Q: What does HSE06 give for V_O+NH near the interface of amorphous SiO₂ on amorphous InGaZnO₄ (distance from interface 1 into the amorphous InGaZnO₄: 1.3 Å) (remark: one site in one model; shallow levels aren't counted; the passivant doesn't stay bonded at the defect; includes a wider rearrangement of the stack)?
A: The thermodynamically stable charge state with EF at the valence band maximum of amorphous InGaZnO₄ is 4 e and the charge state of lowest formation energy at the conduction band minimum of amorphous InGaZnO₄ is 0.00 e.